Computed values

Calculations on S7 Se1 V1 W3 (P3m1, No. 156) with LDA yield a N(E) within ~0.4 eV of EF of 0.216 states/eV per atom, a spin polarisation near the Fermi level of -4.32 % and a largest on-site spin moment of 0.349 μB.
With LDA, we obtain for Ti3Nb2VN6 (Amm2) a N(E) within ~0.4 eV of EF of 0.465 states/eV per atom.
Calculations on Au4Ag5Sn3 (P3m1) with PW91 yield a N(E) within ~0.4 eV of EF of 0.233 states/eV per atom.
Calculations on SnSi3C2Ge2 (P3m1) with rev-vdW-DF2 yield a N(E) within ~0.4 eV of EF of 0.258 states/eV per atom.
With rev-vdW-DF2, we obtain for Hf5 Pt3 Si8 (Pm, No. 6) a N(E) within ~0.4 eV of EF of 0.360 states/eV per atom.
Calculations on LiHgC12 (P6/mmm) (on the lattice of LiZnC12) with PBE (remark: doubtful: it relaxed to a cell whose proportions differ from the given one's by over 8%) yield a N(E) within ~0.4 eV of EF of 0.134 states/eV per atom.
With r2SCAN, we obtain for O1 P1 Ta1 (P2_1/c, No. 14) a N(E) within ~0.4 eV of EF of 0.314 states/eV per atom.
Calculations on pyrite-type osmium diselenide with PBE yield a N(E) within ~0.4 eV of EF of 0.083 states/eV per atom.
With PBEsol, we obtain for AuAg9InSn (P4mm) a N(E) within ~0.4 eV of EF of 0.285 states/eV per atom.
With PBE, we obtain for Li9Sn4 (P63/mmc) (+0.8% biaxial strain in the (0001) plane) a N(E) within ~0.4 eV of EF of 0.237 states/eV per atom, an elastic strain energy of 0.447 meV atom⁻¹ and an average of the two in-plane principal stresses (tension taken as positive) of 0.649 GPa.
With PBEsol, we obtain for Hf1 O8 Ti1 V2 (P2, No. 3) (at 1.5 GPa) a N(E) within ~0.4 eV of EF of 0.384 states/eV per atom, a spin polarisation near the Fermi level of 93.22 % and a largest on-site spin moment of 1.043 μB.
Calculations on Al1 Au2 Ga3 P6 (Cm, No. 8) with PBE+D3 yield a N(E) within ~0.4 eV of EF of 0.270 states/eV per atom.
With LAK, we obtain for Nb3 O8 W1 (P2/m, No. 10) a N(E) within ~0.4 eV of EF of 0.419 states/eV per atom.
With PBEsol, we obtain for AuCuSn2 (P-31m) (+2.4% uniaxial strain along [1-100]) a N(E) within ~0.4 eV of EF of 0.344 states/eV per atom, an elastic strain energy of 2.112 meV atom⁻¹ and a uniaxial normal stress (compression negative) of 1.313 GPa.
With PBEsol, we obtain for Co3 Ni2 Si10 (Immm, No. 71) (+3% biaxial strain in the (001) plane, other dimensions held) a N(E) within ~0.4 eV of EF of 0.241 states/eV per atom and an average of the two in-plane principal stresses (tension taken as positive) of 10.98 GPa.
Calculations on Ni7 Si4 (P-6m2, No. 187) with PW91 yield a N(E) within ~0.4 eV of EF of 0.504 states/eV per atom.
With rev-vdW-DF2, we obtain for B2NAs (P3m1) (remark: doubtful) a N(E) within ~0.4 eV of EF of 0.198 states/eV per atom.
Calculations on RuV4TaO12 (Cmmm) with r2SCAN (remark: doubtful) yield a N(E) within ~0.4 eV of EF of 0.296 states/eV per atom, a spin polarisation near the Fermi level of 96.62 % and a largest on-site spin moment of 1.221 μB.
With rev-vdW-DF2, we obtain for C5 Ge1 Pb6 (P3m1, No. 156) a N(E) within ~0.4 eV of EF of 0.224 states/eV per atom.
With PBE, we obtain for In1 Se4 V1 (P2_1/c, No. 14) (spins ferromagnetic) a N(E) within ~0.4 eV of EF of 0.508 states/eV per atom, a spin polarisation near the Fermi level of 12.60 % and a largest on-site spin moment of 1.506 μB.
Calculations on HfTi2N3 (P21/m) with r2SCAN+SOC yield a N(E) within ~0.4 eV of EF of 0.384 states/eV per atom and an energy relative to the ordered P2/m structure of -7.013 meV atom⁻¹.
With LDA, we obtain for T2 phase W5B2Si a N(E) within ~0.4 eV of EF of 0.526 states/eV per atom.
With PBE, we obtain for C1 N1 Nb1 Zr1 (P4mm, No. 99) (+3% biaxial strain in the (001) plane, other dimensions held) a N(E) within ~0.4 eV of EF of 0.415 states/eV per atom, an elastic strain energy of 41.07 meV atom⁻¹ and an average of the two in-plane principal stresses (tension taken as positive) of 17.18 GPa.
With AM05, we obtain for ordered Hf0.5Zr0.5Si (Pmm2, No. 25) (on the lattice of HfTiSi2) a N(E) within ~0.4 eV of EF of 0.359 states/eV per atom.
With PBEsol, we obtain for C2 N4 Nb3 Ta3 (Pm, No. 6) (-0.5% biaxial strain in the (010) plane) a N(E) within ~0.4 eV of EF of 0.241 states/eV per atom.
Calculations on spinel CuCrTiS4 (Imma, No. 74) with r2SCAN yield a N(E) within ~0.4 eV of EF of 0.155 states/eV per atom, a spin polarisation near the Fermi level of 20.61 % and a largest on-site spin moment of 2.976 μB.
Calculations on Pt3Ni5Si4 (P3m1) (+2.25% biaxial strain in the (10-10) plane, other dimensions held) with PBEsol yield a N(E) within ~0.4 eV of EF of 0.431 states/eV per atom, an elastic strain energy of 13.00 meV atom⁻¹ and an average of the two in-plane principal stresses (tension taken as positive) of 7.348 GPa.
With PBE+D3(BJ), we obtain for B7 In1 P8 (Pmm2, No. 25) (at 6 GPa) a N(E) within ~0.4 eV of EF of 0.115 states/eV per atom.
With PBE, we obtain for spinel cobalt orthosilicate a N(E) within ~0.4 eV of EF of 0.596 states/eV per atom, a spin polarisation near the Fermi level of -97.96 % and a largest on-site spin moment of 2.593 μB. Experiment gives Co2SiO4 (olivine, Pnma) an ordered moment of 3.3 μB (for Co, neutron diffraction).
Calculations on Fe1 Ni9 Pt2 (P4/mmm, No. 123) (+3% biaxial strain in the (110) plane) with LAK yield a N(E) within ~0.4 eV of EF of 0.734 states/eV per atom, a spin polarisation near the Fermi level of -64.22 % and a largest on-site spin moment of 3.231 μB.
With rVV10, we obtain for B3 In1 P4 (Amm2, No. 38) a N(E) within ~0.4 eV of EF of 0.104 states/eV per atom.
With PBEsol, we obtain for Nb1 O4 Zr1 (P2_1, No. 4) (remark: doubtful) a N(E) within ~0.4 eV of EF of 0.403 states/eV per atom.